{"formula": "orthorhombic ZnCsI3", "sg": "No. 36", "xc": "r2SCAN meta-GGA", "average volume per atom [Å3/atom]": 45.0}
{"formula": "cubic InNiRhZr", "sg": "No. 216", "xc": "r2SCAN meta-GGA", "average volume per atom [Å3/atom]": 16.3}
{"formula": "tetragonal GaCo2Sc3", "sg": "No. 123", "case": "-3.6% strain along the [001] axis, no transverse cell relaxation", "xc": "HSE06 hybrid DFT", "remark": "without LO-TO splitting", "highest Γ-point phonon frequency [cm^-1]": 288}
{"formula": "Heusler GaMnCo2", "sg": "No. 225", "case": "under uniaxial strain of +4.5% in the [111] direction", "experiment": "unstrained GaMnCo2 (L21, Fm-3m): ordered moment 3 μB (for Mn)", "xc": "MS-PBEl", "density of states N(E) averaged over approximately EF ± 0.2 eV [states/eV per atom]": 0.618, "average band velocity magnitude at EF [10⁵ m/s]": 2.257, "spin polarization near the Fermi level [%]": 46.75, "largest local magnetic moment (spin contribution) [Bohr magnetons]": 2.867, "strain-induced change in total energy [meV per atom]": 22.59, "longitudinal stress in uniaxial tension (+) or compression (−) [GPa]": 13.63}
{"formula": "HfTi2N2", "sg": "Immm", "case": "at 7.5 GPa", "xc": "PET-OMat-S (machine-learned potential)", "lowest zone-center optical phonon frequency (negative if imaginary) [cm^-1]": 119.5}
{"formula": "monoclinic WO3", "sg": "P21/c", "case": "+3% uniaxial strain along [010], other dimensions held", "xc": "PET-MAD-S 1.6 (machine-learned potential)", "remark": "without LO-TO splitting", "highest Γ-point phonon frequency [cm^-1]": 1031}
{"formula": "hexagonal AlNbZrC", "sg": "No. 187", "xc": "DFT (PBEsol)", "average volume per atom [Å3/atom]": 15.5}
{"formula": "Zn2Ga2O5", "sg": "R3m", "case": "+1.5% biaxial strain in the (10-10) plane", "xc": "DFT (PBEsol)", "remark": "without LO-TO splitting", "highest Γ-point phonon frequency [cm^-1]": 678}